Computed values

Compound  Symmetry  System  Theory  Remark  Result
gas-phase reaction Ti(OH)(OMe)3 → Ti(OMe)3 + OH  -  -  ωB97M(2)//PBE0-D3(BJ)  not checked against measurements  BDE at 298 K 438.4 kJ/mol
monoclinic Hf0.5Zr0.5O2, space group P21/c, with C substituted on 12.5% of the cation sublattice  -  no applied stress, one SQS realization with cell contents Hf14Zr14C4O64  r2SCAN+rVV10  -  β 98.8 deg; unit-cell volume per cation site 34.98 Å3
zinc-blende SiGe  F-43m  Nb on Si's site, an ordered alloy, net spin 1 μB at charge 0 and 2 μB at charge -1  HSE  such values missed their lab check  photoluminescence linewidth at 0 K for recombination of a conduction-band electron with the defect in charge state 0 0.06 eV; 0 K emission peak width (FWHM) for capture of a VBM hole by the -1 charge state 0.06 eV
amorphous SiO2 with 4.1 OH per nm²  -  butanoic acid adsorbed, 1.45 nm² cell, gas at 10 Pa  transition-state theory on HSE06-D3(BJ)//r2SCAN+rVV10  not checked against measurements; one patch of a glass that a learned potential made; the slab has a lower form  log10 θeq of the intact molecule at 250 °C, neglecting reactions -2.0